Computed values

Crystal  Method  Molybdenum-nitrogen distance in the activated complex (bond being broken) [Å]  Magnitude of the imaginary frequency at the transition state in the rigid-slab approximation [cm-1]  Q_ads^TS (Bader, net) [e]  ΔE_ZPE‡ for the forward reaction [eV]
dissociation of MoO(NH2)Cl2* into MoOCl2* and NH2* on Mo/N-terminated β-Mo2N(001)  rev-vdW-DF2  2.69  192  -1.50  -0.04